DFT results

Cd1 Ga1 In1 S4 [R3m]
functional: HSE06+D3
total magnetic moment per atom: 0.00 μB per atom

As3 Cd3 Pr1 [P6_3/mmc]
functional: DFT-r2SCAN
formation energy from the elements: -0.64 eV atom⁻¹

CuTiSnS4 [Imma]
functional: DFT-PBE
bulk modulus: 72 GPa

Th2 Zn1 [I4/mcm]
functional: DFT-r2SCAN
shear modulus μ: 32 GPa
elastic modulus (E): 82 GPa

C1 Mn1 N2 [Pnma]
functional: DFT-HSE06
calculated smallest direct gap: 4.01 eV

Cd2 S1 Se1 [P3m1]
functional: DFT-HSE06
total magnetic moment per atom: 0.00 μB per atom

Hg1 Mg1 Te2 [I-42d]
functional: r2SCAN+rVV10
density: 5.86 g/cm^3
energy above the lowest-energy combination of other phases: 15 meV/atom
cohesive energy: 2.47 eV atom⁻¹

Bi1 Ir1 Ti1 [F-43m]
functional: r2SCAN+D4
density: 12.22 g/cm^3
energy above the lowest-energy combination of other phases: 80 meV/atom